Computed values

r²SCAN run on Co2PtCu2 [Immm] finished: volume = 12.1 Å³ per atom
PBEsol run on HfInSe2 [R3m] finished: volume = 24.0 Å³ per atom
BEEF-vdW run on FrLiMgTe2 [I-4m2], (100) surface, 13.9 Å film finished: ionization potential = 4.89 eV
r²SCAN run on KLi2LuSb2 [P-3m1], Sr substituting for Lu, 1 in 4 finished: calculated widest gap near the Fermi level = 1.007 eV, calculated gap between filled and empty levels = 0.000 eV
HISS run on (001)-oriented Al12Si surface [Im-3], t_film = 7.6 Å finished: work function = 4.15 eV
r²SCAN run on Y6SbP2S3 [P-1], selenium dopant on a sulfur site (Se_S) (site 2 of 2), 1-in-9 replacement finished: lattice constant a = 4.033 Å, lattice constant b = 8.111 Å, lattice constant c = 9.026 Å, mean distance from the doped site to its 6 nearest neighbours = 2.943 Å, change in volume per atom = 0.681 %
SevenNet-0 (machine-learned potential) run on Cs4HBr3 [Cmmm] (remark: doubtful: it relaxed to a cell whose proportions differ from the given one's by over 8%) finished: shear modulus (Hill average) = 5.71 GPa, Young's modulus (Hill average) = 14.81 GPa, Poisson's ratio (Hill average) = 0.296
SG4 run on Sn3Ge8Si3 [P1] finished: density of states within about 0.4 eV of the Fermi level = 0.097 states/eV per atom